CoSnF6·6H2O (P-1) by r2SCAN+U+rVV10 → calculated density 2.47 g/cm³
Ti2CoNi9 (P4/mmm) by r2SCAN → calculated density 8.46 g/cm³
Sr2Ag4Sn3Ge (P-4m2) by r2SCAN → calculated density 6.96 g/cm³
tetragonal C9H8N2S (P43, No. 78) by r2SCAN+rVV10 → calculated density 1.48 g/cm³
Cs2Ce2SeS3 (P3m1) by r2SCAN+rVV10 → calculated density 4.65 g/cm³
monoclinic Mn2FeO4 (C2/m, No. 12) by r2SCAN+U → calculated density 4.95 g/cm³
CuMn3Cr2(PO4)6 (P1) by r2SCAN+U → calculated density 3.59 g/cm³
orthorhombic BaYCuTeS2 (Cmcm, No. 63) by r2SCAN+rVV10 (remark: elastically unstable) → calculated density 4.95 g/cm³
CeBS3 (Pna21) by r2SCAN → calculated density 3.95 g/cm³
monoclinic La2NiFeO6 (C2/m, No. 12) by r2SCAN+U → calculated density 6.88 g/cm³
monoclinic Na2W4O13 (C2/m, No. 12) by r2SCAN → calculated density 6.29 g/cm³
rhombohedral HfNb2Co9 (R-3m, No. 166) by r2SCAN → calculated density 9.68 g/cm³